formula  case  theory  remark  result
gaseous Co(tBu-dad)2⁻  anion of: bis(1,4-di-tert-butyl-1,4-diazabutadiene)cobalt  ωB97M-V//ωB97X-D3(BJ)  spin-contaminated  spin multiplicity of the ground state 3
gaseous IrCl2F4  -  ωB97M-V//ωB97X-D3(BJ)  -  ground-state spin multiplicity 4
gaseous Ru(NH2)Cl3  -  ωB97M-V//ωB97X-D3(BJ)  -  ground-state spin multiplicity 1
gaseous Re(CH3O)Cl4  -  ωB97M-V//ωB97X-D3(BJ)  -  ground-state spin multiplicity 3
gaseous Sb(CH3NCH2)(N(CH3)2)2  -  ωB97M-V//ωB97X-D3(BJ)  -  ground-state spin multiplicity 2
gaseous Pt(NH2)3F3  -  ωB97M-V//ωB97X-D3(BJ)  spin-contaminated  ground-state spin multiplicity 1
gaseous Co(NH2NH)(EtCp)  -  ωB97M-V//ωB97X-D3(BJ)  -  ground-state spin multiplicity 2
gaseous Pt(OH)(hfac)⁻  anion of: (hexafluoroacetylacetonato)(hydroxo)platinum  ωB97M-V//ωB97X-D3(BJ)  -  spin multiplicity of the ground state 2
gaseous W(CH3N(CH3)NH)Br4  -  ωB97M-V//ωB97X-D3(BJ)  -  ground-state spin multiplicity 2
gaseous CoCp(NMe3)⁺  cation of: (cyclopentadienyl)(trimethylamine)cobalt  ωB97M-V//ωB97X-D3(BJ)  -  spin multiplicity of the ground state 4
gaseous VH(OEt)3⁺  rearranged, cation of: triethoxohydridovanadium  ωB97M-V//ωB97X-D3(BJ)  -  spin multiplicity of the ground state 3
gaseous MnCp(CO)2(PF3)⁺  cation of: dicarbonyl(cyclopentadienyl)(trifluorophosphine)manganese  ωB97M-V//ωB97X-D3(BJ)  -  spin multiplicity of the ground state 2
gaseous CoCp(NCMe)⁻  anion of: (acetonitrile)(cyclopentadienyl)cobalt  ωB97M-V//ωB97X-D3(BJ)  -  spin multiplicity of the ground state 2